First-principles data

Formula	Symmetry	Case	Functional	Remark	Result
Sr$_2$HfSnO$_6$	Fm$\bar{3}$m	-	PET-OMat-S (machine-learned potential)	-	mean atomic volume 14.0 Å^3/atom
Ag$_2$Ga$_2$SeS$_3$	P1	under biaxial strain of +1.2% in the (001) plane	PBEsol	-	strain energy per atom 1.570 meV atom⁻¹; mean in-plane stress σ$_∥$ (positive = tensile) 1.050 GPa
InAlPBi	R3m	under biaxial strain of -4.5% in the (0001) plane	LDA	-	calculated bandgap 0.00 eV
La$_3$Hg	P6$_3$/mmc	-	PBEsol	-	theoretical density 8.612 g/cc; mean distance to the closest neighbouring atom 3.304 Å; length of lattice vector a 7.093 Å; c-axis lattice parameter 5.464 Å; mean bond length between the Hg site and its 12 nearest neighbours 3.439 Å
ZrHfGeN	R3m	ε_[0001] = +3%, uniaxial	PW91	-	density of states within about 0.2 eV of the Fermi energy 0.387 states/eV per atom; average electron speed at the Fermi level 6.478 10⁵ m/s
Pb$_2$SSe	R3m	-	PBE	-	formation enthalpy -0.37 eV/atom
NbW$_2$MoS$_5$Te$_3$	Pm	under biaxial strain of -2% in the (001) plane	r²SCAN+D3(BJ)	-	longest center-to-vertex distance in the Nb coordination polyhedron 2.401 Å; ε$_{zz}$ (z normal to the (001) plane) 1.199 %
Ge$_6$SSe$_2$Te$_3$	C2	-	GLLB-SC	doubtful	hole eff. mass (directional harmonic avg.) 0.139 mₑ
HfWAlC	P$\bar{6}$m2	-	PET-OMat-S (machine-learned potential)	-	bulk modulus B$_0$ 174 GPa
InGa3Al2N6	Cm	-	r2SCAN	-	electron effective mass m* 0.20 mₑ
Co3S4	Fd-3m	+2.25% biaxial strain in the (001) plane, other dimensions held	MACE-MPA-0 (machine-learned potential)	-	strain energy per atom 11.96 meV atom⁻¹; mean in-plane stress σ$_∥$ (positive = tensile) 5.560 GPa
GaS	-	2D slab	PBE	-	calculated direct band gap 2.889 eV